HSE06 hybrid DFT predicts that substitutional Pt complexed with substitutional Te in Si (charge +1, spin 1/2, about Cs symmetry, nucleus: Si with 4 Si at 2.35 to 2.37 Å, 3.88 Å from the atom with the most spin, mean of 2 alike) has a local spin population from Voronoi analysis of 0.043 electrons, a net s-electron spin within the atom's projector augmented-wave sphere of 0.004 electrons, a local p-channel spin population (PAW-sphere projection) of 0.014 electrons and a d-projected spin magnetization within the atom's PAW sphere of 0.002 electrons.
harmonic transition-state theory on RPBE//rev-vdW-DF2 predicts that the reaction SiCl4* → SiCl3* + Cl* on Si-terminated IrSi(011) (axes b < a < c) precovered with 2.5 CH2CHCH2 per nm² (supercell area of 1.57 nm²) (remark: the barrier may be too high, as the path starts above the reactants' lowest state; may be too fast, as any rise to the separated fragments isn't counted; the reactant is unbound in this method, so this means little) has a log10 kf(200 °C) in s⁻¹ of -6.4, a log10 kf(300 °C) in s⁻¹ of -3.1 and a log10 kf(400 °C) in s⁻¹ of -0.8.